Computed values

We ran Boltzmann equation in r²SCAN, with Cr's mass set to 27 on CrVO₄-III (temperature: 300, mass of: Cr, mass: 27.0) (remark: without scattering by spins) and found that its b-direction κ_ph at 300 K from the Peierls–Boltzmann equation at the r²SCAN level, with one element assigned a different atomic mass is 28.70 W/m-K and its c-axis lattice thermal conductivity at 300 K from the Boltzmann transport equation in r2SCAN with the atomic mass of one element altered is 32.13 W/m-K.
We ran Boltzmann equation in r²SCAN+rVV10, with Ge's mass set to 28 on Heusler alloy Ru₂TiGe (temperature: 300, mass of: Ge, mass: 28.0) (remark: without scattering by electrons) and found that its b-direction κ_ph at 300 K from the Peierls–Boltzmann equation at the r²SCAN level, with one element assigned a different atomic mass is 27.30 W/m-K and its c-axis lattice thermal conductivity at 300 K from the Boltzmann transport equation in r2SCAN with the atomic mass of one element altered is 27.30 W/m-K.